DFT results

At the HSE06 hybrid DFT level, NH4CuCl2 (I-4, tetragonal) shows a theoretical energy band gap of 3.66 eV.

Experiment gives BaClF (P4/nmm) a density of 4.51 g/cm³ (tetragonal, 291 K). According to r2SCAN meta-GGA, matlockite-type BaClF (P4/nmm) has a calculated density of 4.53 g/cm3, an E_compound − E_competing phases of -54 meV per atom and an E_coh per atom of 5.04 eV atom⁻¹.

At the r2SCAN+rVV10 level, chromium(III) sulfide (Cr2S3) (C2/m, monoclinic) shows an electron band mass of 0.48 m_e.

According to r2SCAN+rVV10, AcBrCl2 (Cmcm) has an average volume per atom of 28.1 Å³ per atom.